DFT results

formula; space group; case; functional; remark; result
monoclinic hafnium oxide; P2_1/c; complex of C on the O site and Ta on the Hf site, charge -2, spin 1/2, on the O site with 4 Hf at a mean 2.20 Å, about C1 symmetry, nucleus: O with 2 Hf at 2.03 to 2.11 Å and 1 Ta at 2.08 Å, 2.08 Å from the atom with the most spin; HSE06; -; "a_iso(¹⁷O) 4.56 MHz; anisotropic part b of the ¹⁷O hyperfine interaction (A∥ = a_iso + 2b) -2.93 MHz; ¹⁷O CQ -1.68 MHz; ηQ 0.85; ∫(ρ↑ − ρ↓) dV over the atom's Voronoi cell 0.043 electrons; atomic s spin population ρs (PAW sphere) -0.001 electrons"
monoclinic ZrO2; P21/c; Cl on O's site next to Ga on Zr's site, charge +1, spin 1/2, on the O site with 3 Zr at a mean 2.09 Å, about C1 symmetry, nucleus: O with 3 Zr at 2.10 to 2.18 Å and 1 O at 2.26 Å, 2.26 Å from the atom with the most spin; PBEsol on HSE06 geometries; this charge is never the stable one; "a_iso(¹⁷O) -33.4 MHz; anisotropic part b of the ¹⁷O hyperfine interaction (A∥ = a_iso + 2b) -49.4 MHz; ¹⁷O CQ -4.63 MHz; ∫(ρ↑ − ρ↓) dV over the atom's Voronoi cell 0.319 electrons"
sinoite (disilicon dinitride oxide); -; complex of a N antisite on the O site and a N antisite on the O site, charge +1, spin 1/2, about Cs symmetry, nucleus: O with 2 Si at 1.62 Å, 4.01 Å from the atom with the most spin; DD-PBE0 on HSE06 geometries; -; "a_iso(¹⁷O) -0.63 MHz; anisotropic part b of the ¹⁷O hyperfine interaction (A∥ = a_iso + 2b) -0.63 MHz; ¹⁷O CQ -5.26 MHz; ∫(ρ↑ − ρ↓) dV over the atom's Voronoi cell 0.004 electrons"
alpha-Al2O3; R-3c; Ca on Al's site next to Y on Al's site, charge 0, spin 1/2, about C1 symmetry, nucleus: O with 2 Al at 1.84 to 1.91 Å, 1 Y at 2.10 Å and 1 Ca at 2.23 Å, 2.26 Å from the atom with the most spin; HSE06; -; "a_iso(¹⁷O) -55.3 MHz; anisotropic part b of the ¹⁷O hyperfine interaction (A∥ = a_iso + 2b) -45.1 MHz; ∫(ρ↑ − ρ↓) dV over the atom's Voronoi cell 0.269 electrons; atomic s spin population ρs (PAW sphere) 0.009 electrons; local p-channel spin population (PAW-sphere projection) 0.234 electrons"
HZO (HfZrO4); Pc; complex of W on the Hf site and an O self-interstitial, polar orthorhombic phase, Hf and Zr in alternate (001) planes, charge -2, spin 1, about C1 symmetry, nucleus: O with 1 W at 2.08 Å, 2 Zr at 2.13 to 2.30 Å and 1 Hf at 2.24 Å, 2.08 Å from the atom with the most spin; DD-PBE0 on HSE06 geometries; -; "a_iso(¹⁷O) -0.36 MHz; anisotropic part b of the ¹⁷O hyperfine interaction (A∥ = a_iso + 2b) 2.67 MHz; ¹⁷O CQ -2.71 MHz; ∫(ρ↑ − ρ↓) dV over the atom's Voronoi cell 0.063 electrons"
α-quartz silica; -; complex of Ga on the Si site and S on the O site, charge 0, spin 1/2, about C1 symmetry, nucleus: O with 2 Si at 1.59 to 1.62 Å, 3.02 Å from the atom with the most spin; HSE06; -; "a_iso(¹⁷O) -2.71 MHz; anisotropic part b of the ¹⁷O hyperfine interaction (A∥ = a_iso + 2b) -4.72 MHz; ¹⁷O CQ -5.34 MHz; ηQ 0.28; ∫(ρ↑ − ρ↓) dV over the atom's Voronoi cell 0.026 electrons; atomic s spin population ρs (PAW sphere) 0.001 electrons"
cubic Y2O3; Ia-3; Hf on Y's site next to Hf on Y's site, charge -1, spin 1/2, on the Y site with 6 O at a mean 2.28 Å and the Y site with 6 O at a mean 2.28 Å, about C1 symmetry, nucleus: O with 4 Y at 2.23 to 2.34 Å, 2.27 Å from the atom with the most spin; PBEsol on HSE06 geometries; -; "a_iso(¹⁷O) -12.9 MHz; anisotropic part b of the ¹⁷O hyperfine interaction (A∥ = a_iso + 2b) -2.34 MHz; ¹⁷O CQ -0.61 MHz; ∫(ρ↑ − ρ↓) dV over the atom's Voronoi cell 0.050 electrons"
tetragonal hafnium silicate (HfSiO4); I4_1/amd; complex of B on the Si site and P on the Si site, charge -1, spin 1/2, about C1 symmetry, nucleus: O with 1 P at 1.68 Å and 2 Hf at 2.11 to 2.18 Å, 1.68 Å from the atom with the most spin; DD-PBE0 on HSE06 geometries; this charge is never the stable one; "a_iso(¹⁷O) -151 MHz; anisotropic part b of the ¹⁷O hyperfine interaction (A∥ = a_iso + 2b) -27.6 MHz; ¹⁷O CQ -4.13 MHz; ∫(ρ↑ − ρ↓) dV over the atom's Voronoi cell 0.172 electrons"
monoclinic gallium oxide; -; complex of Fe on the Ga site and Li on the Ga site, charge -1, spin 2, on the Ga site with 4 O at a mean 1.84 Å and the Ga site with 6 O at a mean 2.00 Å, about C1 symmetry, nucleus: O with 2 Ga at 1.86 to 1.94 Å and 1 Fe at 1.95 Å, 1.95 Å from the atom with the most spin; HSE06; -; "a_iso(¹⁷O) -16.8 MHz; anisotropic part b of the ¹⁷O hyperfine interaction (A∥ = a_iso + 2b) -2.97 MHz; ¹⁷O CQ 4.63 MHz; ηQ 0.29; ∫(ρ↑ − ρ↓) dV over the atom's Voronoi cell 0.137 electrons; atomic s spin population ρs (PAW sphere) 0.008 electrons"
bixbyite indium oxide; Ia-3; Bi on the In site, charge +1, spin 1/2, on the In site with 6 O at a mean 2.19 Å, about C2 symmetry, nucleus: O with 1 Bi at 2.17 Å and 3 In at 2.21 to 2.26 Å, 2.17 Å from the atom with the most spin, mean of 2 alike; r2SCAN on HSE06 geometries; in a test radical the isotropic part was over 25% off the all-electron value; "a_iso(¹⁷O) -64.5 MHz; anisotropic part b of the ¹⁷O hyperfine interaction (A∥ = a_iso + 2b) -21.7 MHz"
zinc oxide (ZnO); -; complex of Cu on the Zn site and Sn on the Zn site, charge +2, spin 1/2, about C1 symmetry, nucleus: O with 1 Sn at 1.95 Å, 2 Zn at 2.04 Å and 1 Cu at 2.30 Å, 2.3 Å from the atom with the most spin; PBEsol on HSE06 geometries; -; "a_iso(¹⁷O) 5.86 MHz; anisotropic part b of the ¹⁷O hyperfine interaction (A∥ = a_iso + 2b) -0.75 MHz; ¹⁷O CQ -4.29 MHz; ∫(ρ↑ − ρ↓) dV over the atom's Voronoi cell 0.003 electrons"
hexagonal lanthanum oxide; P-3m1; Sb on the La site, charge -1, spin 1/2, about Cs symmetry, nucleus: O with 1 Sb at 2.04 Å and 3 La at 2.44 to 2.46 Å, 2.04 Å from the atom with the most spin; PBEsol on HSE06 geometries; this charge is never the stable one; "a_iso(¹⁷O) -5.55 MHz; anisotropic part b of the ¹⁷O hyperfine interaction (A∥ = a_iso + 2b) -6.73 MHz; ¹⁷O CQ -3.97 MHz; ∫(ρ↑ − ρ↓) dV over the atom's Voronoi cell 0.053 electrons"